Simulation summary

- melt-quenched amorphous 64.9HfO2–16.9Y2O3–12.2La2O3–6.1Al2O3 (mol%): r2SCAN+rVV10 (remark: a learned potential made the glass; this method failed its lab check; its conductivities tend to be low) Allen-Feldman thermal conductivity at 300 K 0.798 W/(m K), thermal diffusivity at 300 K 0.332 mm²/s
- melt-quenched amorphous 37Al2O3–63TiO2 (mol%): r2SCAN+rVV10 (remark: a learned potential made the glass) mean Born charge (Al) 3.09 e, mean Born charge (O) -2.19 e, mean Born charge (Ti) 4.62 e